Simulation summary

formula  space group  case  theory  remark  result  observed
tetragonal Ta4WMn5 (110) surface  P4/mmm  8.5 Å film  DFT-r2SCAN  -  work function Φ 4.74 eV  -
cubic Sn (110) surface  Pa-3  8.5 Å film  BEEF-vdW  doubtful: it includes the strain energy of another functional's geometry  surface energy σ 0.34 J/m^2  Sn (I41/amd): mean surface energy 0.685 J/m² (in Sn vapour, wire stretching)
zincblende BP  F-43m  manganese-on-boron substitution (Mn_B), 1 in 27  DFT-HSE06  -  calculated width of the largest electronic gap close to E_F 1.908 eV; calculated occupied-unoccupied gap 1.908 eV  undoped BP (adamantine, F-43m): band gap 2.0 eV (300 K)
Ta2MoN3  P-62m  (10-10) surface, 13.4 Å film  DFT-HSE06  doubtful: it includes the strain energy of another functional's geometry  surface energy σ 2.93 J/m^2  -
rhombohedral NaCd4As3  R-3m  mercury-on-cadmium substitution (Hg_Cd) (3-fold site), 1 in 16  PET-OMAD-S (machine-learned potential)  -  energy of substitution 0.25 eV  -
monoclinic Ca2ScCu9 (100) surface  C2/m  12.2 Å film  DFT-PBEsol  -  surface energy σ 1.16 J/m^2  -
orthorhombic Cd3ZnS2Se2  Cmm2  phosphorus-on-selenium substitution (P_Se), 1 in 8  PET-OMat-S (machine-learned potential)  -  energy of substitution 1.65 eV  -
HfTi7C4N4  R3m  -  DFT-r2SCAN  -  a-axis length 3.060 Å; length of lattice vector c 59.81 Å  -
tetragonal V5S4 (101) surface  I4/m  11.8 Å film  HISS  -  work function Φ 3.78 eV  -
monoclinic Ni4ZnAl (100) surface  C2/m  11.5 Å film  HISS  -  work function Φ 4.22 eV  -
cubic BaAu4Bi  F-43m  -  r²SCAN+SOC  doubtful  DOS near E_F (about ±0.4 eV) 0.343 states/eV per atom  -
L12 MnNi3 (311) surface  -  4.2 Å film  PBEsol+DMFT  -  calculated band gap 0.00 eV  bulk MnNi3 (ordered fcc, Pm-3m): band gap 0 eV (metallic, no gap)
monoclinic YRuO4 (001) surface  P21/c  3.6 Å film  DFT-PBEsol  doubtful: this method may have relaxed the cell to another structure than the given one  DOS near E_F (about ±0.2 eV) 0.934 states/eV per atom  -
rhombohedral SrTl2O2  R-3m  lead-on-thallium substitution (Pb_Tl), 1 in 14  vdW-DF2  -  calculated width of the largest electronic gap close to E_F 1.805 eV; calculated occupied-unoccupied gap 0.000 eV  -
In5AsSb4  I-4  Sn substituting for Sb, 1 in 12  DFT-PBEsol  -  calculated occupied-unoccupied gap 0.000 eV  -
SnSiO4  C2221  -  AM05  -  direction-averaged hole mass m_h (harmonic mean) 3.457 m_e  -
monoclinic Mg2HfZr3N6  C2/m  -  SevenNet-0 (machine-learned potential)  -  VRH shear modulus G 104.9 GPa; Young's modulus E in the Hill approximation 267.6 GPa; ν_VRH 0.275; polycrystalline longitudinal sound velocity 7.018 km/s; transverse elastic wave velocity in the polycrystal 3.908 km/s; θ_D from elastic constants 569.4 K  -
VMo3  -  film with its surfaces parallel to the (010) planes, about 9 Å thick ({110} on the underlying cubic axes), with Nb for the outermost V  vdW-DF3-opt2  doubtful  DOS near E_F (about ±0.2 eV) 0.771 states/eV per atom  -
orthorhombic FeSeO4 (100) surface  Pmn21  11.9 Å film  r²SCAN+rVV10  not the ground state  electron affinity 4.68 eV  -
Nb2SSeTe2  P3m1  neutral Se vacancy, 24-atom cell  r²SCAN+D3(BJ)  -  mean radial displacement of the defect's first coordination shell (positive outward) 0.281 Å; max. displacement of host atoms 0.456 Å  -
monoclinic Y2ScGaN4  C2/m  -  DFT-PBEsol  -  transverse elastic wave velocity in the polycrystal 3.958 km/s; θ_D from elastic constants 567.9 K  -
tetragonal Mo6PtNi  P4/mmm  vanadium-on-molybdenum substitution (next to 8 Mo and 4 Ni), 1 in 24  DFT-r2SCAN  -  a-axis length 3.910 Å; length of lattice vector c 7.726 Å; mean dopant-site bond length (CN = 12) 2.705 Å; change in cell volume per atom -0.455 %  -
tetragonal CuHg2BS4 (100) surface  I-4  8.2 Å film  r²SCAN+rVV10  doubtful: a missing or small moment may come from starting with too little spin, or none  work function Φ 5.48 eV  -
monoclinic Pb4Sn3S6Se  Cm  neutral vacancy on the lead sublattice (V_Pb) (site 4 of 4), 42-atom cell, from the pure elements  DFT-r2SCAN  doubtful  energy of formation 1.22 eV  -